DFT results

1. β-Si₃N₄ (101̄0) with surface densities of 4.5 nm⁻² for NH₂ and 4.5 nm⁻² for NH, surface N atom (bonded to 2 H and Si, and to Si of the adsorbate; donating an H bond to N; level with the adsorbate-free surface's top heavy atom; one of 2 alike) beside intact adsorbed SiH2Cl2, coverage 0.76 per nm²: r2SCAN+rVV10 smallest bonded N–H distance 1.02 angstrom, largest bonded N–H distance 1.04 angstrom, N–Si bond length 1.80 angstrom, N–Si(ads) bond length 2.02 angstrom, H···acceptor distance of the hydrogen bond donated to N 1.97 angstrom